[PBEsol+DMFT] orthorhombic RuY₃O₇ (C222₁) (remark: not the ground state): largest lasting moment of a d shell in the paramagnet = 2.408 μB, largest instantaneous moment of a d shell = 2.715 μB
[PBEsol+DMFT] rhombohedral Cu₂Ni₃ (R-3m): largest lasting moment of a d shell in the paramagnet = 0.319 μB, largest instantaneous moment of a d shell = 1.033 μB, mass enhancement of the quasiparticles = 2.159
[PBEsol+DMFT] orthorhombic Fe₅Si₃ (Cmmm): largest lasting moment of a d shell in the paramagnet = 2.277 μB, largest instantaneous moment of a d shell = 2.552 μB
[PBEsol+DMFT] orthorhombic Al₆NiCo₃Ru₂ (Pmmm): largest lasting moment of a d shell in the paramagnet = 0.213 μB, largest instantaneous moment of a d shell = 1.339 μB
[PBEsol+DMFT] cubic Sc₃MgS (Pm-3m), manganese on the magnesium site, 1 of 8 replaced: largest lasting moment of a d shell in the paramagnet = 3.913 μB, largest instantaneous moment of a d shell = 4.005 μB
[PBEsol+DMFT] BaRh3Zn2 (P6/mmm): largest lasting moment of a d shell in the paramagnet = 0.147 μB, largest instantaneous moment of a d shell = 1.093 μB, mass enhancement of the quasiparticles = 1.293
[PBEsol+DMFT] FeGeO₃ clinopyroxene(0 0 1) surface (C2/c), film thickness 10.0 Å: largest lasting moment of a d shell in the paramagnet = 3.870 μB, largest instantaneous moment of a d shell = 3.888 μB
[PBEsol+DMFT] ZrTiSn (P4/nmm), (001) surface, 7.7 Å film: largest lasting moment of a d shell in the paramagnet = 0.125 μB, largest instantaneous moment of a d shell = 1.642 μB, mass enhancement of the quasiparticles = 1.082